m-ZrO2 (P21/c) with 3.12% S on the anion sublattice (stress-free, Zr32O62S2 cell) was studied in HSE06 on r2SCAN+rVV10 geometries (remark: not checked against measurements), where its highest filled level relative to the polar Pca21 phase's (aligned at the anions) equals -0.01 eV and its lowest empty level relative to the polar Pca21 phase's (aligned at the anions) equals -0.02 eV.